DFT results

compound & space group & system & method & result \\
\hline
cubic KLaO$_6$SrTe & No. 216 & on the lattice of AgSrLaTeO6 & PBE & mean NN distance 2.155 Å; average nearest-neighbor distance at the 6-coordinate K site 2.278 Å \\
TiO2 & P42/mnm & on the lattice of HfO2 & PBE & mean NN distance 2.068 Å; average nearest-neighbor distance at the 6-coordinate Ti site 2.100 Å \\
hexagonal NiPtRh$_6$ & No. 187 & on the lattice of Co6PtNi & PBEsol & mean NN distance 2.483 Å; average nearest-neighbor distance at the 12-coordinate Rh site 2.504 Å \\
tetragonal CaO$_7$Sr$_2$Ti$_2$ & No. 107 & +1.5% uniaxial strain along [001], other dimensions held & PBE & mean NN distance 2.110 Å; shortest Ca–neighbor distance in the first coordination shell 2.425 Å; longest center-to-vertex distance in the Ca coordination polyhedron 2.781 Å \\